Simulation summary

r²SCAN run on MgPbSSe (space group P4/mmm, No. 123) (remark: without LO-TO splitting) finished: ω_max(Γ) = 188 cm^-1
r²SCAN run on InAl4As2Sb3 (space group Cm, No. 8), uniaxial strain ∥ [010]: +2% (remark: without LO-TO splitting) finished: ω_max(Γ) = 339 cm^-1